Computed values

* α-BeO: r²SCAN+D3(BJ) lowest optical phonon at the zone centre (negative if imaginary) 340.6 cm⁻¹, mean electronic relative permittivity 2.946, long-wavelength refractive index (mean over directions) 1.716, birefringence (extraordinary less ordinary index) 0.016 [measured: electronic permittivity = 2.9 (from n squared), refractive index = 1.719 (bromellite (wurtzite type), at 589 nm), size of the birefringence = 0.014 (single crystal)]
* CsAlTe2 in C2/c, #15: GGA-PBEsol lowest optical phonon at the zone centre (negative if imaginary) 23.41 cm⁻¹, mean electronic relative permittivity 5.096, long-wavelength refractive index (mean over directions) 2.257
* BaLu2O4 in Fd-3m, #227: r²SCAN+D3(BJ)-ATM lowest optical phonon at the zone centre (negative if imaginary) 84.94 cm⁻¹, mean electronic relative permittivity 3.785, long-wavelength refractive index (mean over directions) 1.946, birefringence (extraordinary less ordinary index) 0.000
* CuZnScSe3 in Cm: GGA-PBEsol lowest optical phonon at the zone centre (negative if imaginary) 39.01 cm⁻¹
* Mo5Al in Cmmm, #65: r²SCAN lowest optical phonon at the zone centre (negative if imaginary) 120.1 cm⁻¹
* TiTa3C2 in P3m1: SevenNet-0 (machine-learned potential) lowest optical phonon at the zone centre (negative if imaginary) 50.94 cm⁻¹
* NiIn2 in Fm-3m, #225, (001) plane strained biaxially by -1%: GGA-PBEsol lowest optical phonon at the zone centre (negative if imaginary) 136.6 cm⁻¹
* ZrZn5Ga in P4/mmm, #123: SevenNet-0 (machine-learned potential) (remark: doubtful: it relaxed to a cell whose proportions differ from the given one's by over 8%) lowest optical phonon at the zone centre (negative if imaginary) 50.38 cm⁻¹
* BiSeI in P63mc: HSE06+D3 lowest optical phonon at the zone centre (negative if imaginary) 15.96 cm⁻¹
* RbLi2YCl6 in R-3, #148, under +1.8% shear between [0001] and [1-100]: HSE lowest optical phonon at the zone centre (negative if imaginary) 43.48 cm⁻¹
* SrMgPd2Zn2 in P-3m1, #164: GGA-PBEsol lowest optical phonon at the zone centre (negative if imaginary) 58.17 cm⁻¹
* La2Au3Zn in Pmm2, #25: GGA-PBEsol lowest optical phonon at the zone centre (negative if imaginary) 53.15 cm⁻¹